Simulation summary

orthorhombic distrontium cerate (Pbam, no. 55) by DFT (r2SCAN) => mean on site force constant (Sr) 128 N/m, mean on site force constant (Ce) 304 N/m, mean on site force constant (O) 116 N/m
monoclinic GdLa₁₅O₂₄ (C2, no. 5) by DFT (r2SCAN) => mean on site force constant (La) 199 N/m, mean on site force constant (Gd) 207 N/m, mean on site force constant (O) 113 N/m
monoclinic MgSb₂S₄ (C2/m, no. 12) by r2SCAN+rVV10 => mean on site force constant (Mg) 84 N/m, mean on site force constant (Sb) 132 N/m, mean on site force constant (S) 107 N/m
NaFePO4 (Pnma) by r2SCAN+U => mean on site force constant (Na) 57 N/m, mean on site force constant (Fe) 157 N/m, mean on site force constant (P) 1011 N/m, mean on site force constant (O) 329 N/m